Computed values

β-Si3N4(0001) surface terminated with 6.0 NH2 and 6.0 NH per nm², band of the rock of NH2 bonded to two Si (one mode per cell) at the reacting site before the step N-MoF5* + N2H4 → N-MoF4(NHNH2)* + HF (earlier: MoF6 binds at N-H and loses F as HF; one surface proton had also moved), 1.5 nm² surface cell by r2SCAN+rVV10 => fraction of the band's vibrational character from the assigned motion 76 %
Mo(110) with a (2×1) half-layer of O in threefold hollows, band of the bend of OH bonded to three Mo (mixed with the Mo-O stretch of OH bonded to three Mo; the lower in wavenumber of 2 such; one mode per cell) at the reacting site after the step H2O → OH* + H* (H2O dissociates at a bond to H), 1.1 nm² surface cell by r2SCAN+rVV10 (remark: the product may have lower forms) => fraction of the band's vibrational character from the assigned motion 74 %
α-cristobalite SiO2(101) surface with 4.9 single silanol groups per nm², band of the bend of OH bonded to Si (mixed with the Si-O stretch of O bonded to Ru and Si; motion of the slab's own bonds; the 2nd highest in wavenumber of 3 such; one mode per cell) at the reacting site after the step O-Ru(C5H5)(CO)2* + H2O → O-Ru(OH)(CO)2* + CpH (earlier: RuCpEt(CO)2 binds at O-H and loses Et as C2H6), 1.6 nm² surface cell by r2SCAN+rVV10 (remark: the product may have lower forms) => fraction of the band's vibrational character from the assigned motion 44 %
bare (0001)-oriented Ru, band of the rock of CH3 bonded to Al (the higher in wavenumber of 2 such; one mode per cell) at the reacting site after the step AlMe2(OiPr) → AlMe(OiPr)* + Me*, 1.0 nm² surface cell by r2SCAN+rVV10 (remark: the product may have lower forms) => fraction of the band's vibrational character from the assigned motion 76 %